Simulation summary

Formula; System; Method; Remark; Energy of the transition state less that on the clean surface, both relative to the gas [eV]
the reaction Ru(acac)3* → Ru(acac)2* + acac* on Ru(0001) precovered with 5.0 O per nm²; 1.59 nm² cell, acac: acetylacetonate; r2SCAN+rVV10//rev-vdW-DF2; "the same calculation in rev-vdW-DF2 missed its lab check on clean surfaces' barriers; the barrier may be far too high, as the path may not begin at the reactant's lowest pose; DFT didn't follow the whole path; the clean surface's value is doubtful"; 1.44